DFT results

MeOH adsorbed on Si(110), with one H on each top Si atom, coverage 0.80 per nm², intact
functional: ωB97M-V//r²SCAN+rVV10
remark: not checked against measurements
energy of adsorption, negative when adsorption is favorable: -0.25 eV

β-Si₃N₄(0001) (6.0 NH₂ nm⁻², 6.0 NH nm⁻²) covered with 2.7 nm⁻² of adsorbed HCl, periodic surface cell, 1.50 nm² in area
functional: r²SCAN+rVV10
vacuum-referenced valence-band maximum (VBM) of the slab: -5.53 eV
LUMO level of the slab relative to vacuum: -0.86 eV

interstitial carbon at an asymmetric grain boundary in bcc molybdenum (Σ23, 40.5°, (5 1̄4 3)∥(5̄ 1̄3 6)), site ranked 2 of 82 by stability with a machine-learned interatomic potential (1 = most stable), 0.66 solute atoms/nm²
functional: PBEsol
remark: not checked against measurements
segregation energy E_seg, referenced to the lowest-energy site in bulk Mo (negative means segregation is favorable): -2.42 eV

Cu (111), bare, reaction Mo(NtBu)2(NMe2)2 → Mo(NtBu)2(NMe2)* + NMe2* (Mo(NtBu)2(NMe2)2 = bis(tert-butylimido)bis(dimethylamido)molybdenum), 1.48 nm² of surface per supercell
functional: r²SCAN+rVV10
dTS(Mo–N) of the bond cleaved in the reaction: 3.27 Å
lower bound for the imaginary normal-mode frequency of the first-order saddle point: 82 cm⁻¹
ZPE contribution to the energy of the transition state measured from the separated reactants: -0.03 eV

w-Al₀.₆₇Sc₀.₃₃N(0001) capacitor (Al(111) electrodes, shorted, V = 0), 8 cation planes thick, ordered alloy with zigzag chains of the rarer cation, fcc Al strained to fit the film, abrupt single-domain model, with 1 N removed and 1 O added for each outermost cation at its top interface, polarized toward the top interface, planes counted from the interface that the polarization points away from
functional: r²SCAN+rVV10
remark: not checked against measurements; an electrode reconstructed
DOS(EF) of cation plane 1: 0.027 per eV per cation
DOS(EF) of cation plane 2: 0.0040 per eV per cation
DOS(EF) of cation plane 3: 0.0012 per eV per cation
DOS(EF) of cation plane 4: 0.0013 per eV per cation
DOS(EF) of cation plane 5: 0.0027 per eV per cation
DOS(EF) of cation plane 6: 0.0058 per eV per cation

zinc blende AlN with compensating vacancies on 4.17% of the cation sites and compensating vacancies on 4.17% of the N sites, stress-free, Al46N46 cell
functional: r2SCAN
remark: not checked against measurements
energy above the wurtzite phase: 84.7 meV per formula unit

cubic BAs, Y atom occupying a B lattice site (YB)
functional: HSE06
remark: this charge state isn't settled
shortest Y–As separation, defect charge +2: 2.49 Å
off-center displacement of Y (charge state +2): 0.93 Å
shortest Y–As separation, defect charge +1: 2.51 Å
off-center displacement of Y (charge state +1): 0.90 Å
shortest Y–As separation, defect charge 0: 2.45 Å
off-center displacement of Y (charge state 0): 1.07 Å

wurtzite GaN with Sr on 4.17% of the cation sites and Hf on 4.17% of the cation sites, stress-free, one quasi-random Ga44Sr2Hf2N48 cell, single domain
functional: r²SCAN+rVV10
remark: not checked against measurements
piezoelectric stress coefficient e33: 0.96 C/m2
piezoelectric stress coefficient e31: -0.44 C/m2
piezoelectric stress coefficient e15: -0.32 C/m2
clamped-film piezoelectric coefficient e31,f: -0.74 C/m2

the reaction CH2OH* → CHOH* + H* on Rh(211)
functional: optB88-vdW//rev-vdW-DF2
remark: not checked against measurements
reaction energy relative to isolated adsorbed species, without coadsorbate interactions: -0.31 eV

gaseous TiCpBr2⁺, singlet, cation of: dibromo(cyclopentadienyl)titanium
functional: ωB97X-D3(BJ)
Ti Hirshfeld charge: 0.53 e
charge on the Cp moiety from Hirshfeld population analysis: 0.46 e
net charge on each Br atom from Hirshfeld population analysis: 0.01 e

V adatom on a free-standing 1T-PtSe₂ monolayer with a nearest-neighbour Se divacancy across the layer, one vacancy in the top and one in the bottom face
functional: r²SCAN+rVV10
remark: this method missed its lab check; a lower state that displaces an atom of the sheet isn't counted
binding energy at the global-minimum site with respect to the free atom, positive if bound: 5.27 eV
lowest-energy-site energy with respect to bulk vanadium: -0.36 eV
energy at the global minimum site vs. adatom on the pristine sheet: -2.33 eV

gas-phase reaction P(NEt2)3 + NH3 → P(NH2)(NEt2)2 + HNEt2
functional: transition-state theory on ωB97M-V//PBE0-D3(BJ)
remark: not checked against measurements; the barrier from the reactants' complex may be much higher
log10 of the pseudo-first-order rate coefficient (s⁻¹) at 200 °C under 100 Pa of the co-reactant: -22.0
log10 of the pseudo-first-order rate coefficient (s⁻¹) at 300 °C under 100 Pa of the co-reactant: -17.8
log10 of the pseudo-first-order rate coefficient (s⁻¹) at 400 °C under 100 Pa of the co-reactant: -14.8

ethanethiol on the clean Ti(0001) surface, non-dissociative adsorption, θ = 0.84 nm⁻²
functional: r²SCAN+rVV10
remark: this method missed its lab check; the slab's magnetism is unchecked; the slab's magnetism is probably much exaggerated; at best metastable, as a reacted form is lower in r2SCAN+rVV10
energy of adsorption, negative when adsorption is favorable: -1.50 eV

clean In₂O₃(111) surface of the bixbyite phase, reaction In(HCOO)2* + HCOOH(g) → In(HCOO)3* + H* (on O) at a top In atom (originally bonded to 5 O), periodic surface cell, 1.78 nm² in area
functional: ωB97M-V//r²SCAN+rVV10
remark: not checked against measurements; a state may be metastable; the last uptake includes an O atom's return to its site
ΔE_rxn for the ligand-uptake step: -1.00 eV

NH₃* + O* → NH₂* + OH* on the Mo/N-terminated β-Mo₂N(001) surface
functional: harmonic transition-state theory on optB88-vdW//rev-vdW-DF2
remark: the same calculation in rev-vdW-DF2 missed its lab check on barriers; the program warned about an electronic state; a lower minimum lies just before the saddle
common logarithm of the rate constant of the forward reaction in s⁻¹ per site, at 200 °C and unit coverages: 10.6
common logarithm of the rate constant of the forward reaction in s⁻¹ per site, at 300 °C and unit coverages: 10.8
common logarithm of the rate constant of the forward reaction in s⁻¹ per site, at 400 °C and unit coverages: 10.9

gaseous GaH(OH)⁻, singlet, anion of: hydrido(hydroxo)gallium
functional: ωB97X-D3(BJ)
Ga Hirshfeld charge: -0.28 e
charge from Hirshfeld population analysis on the lone H bound to the central Ga: -0.29 e
Hirshfeld (stockholder) charge of coordinated OH: -0.43 e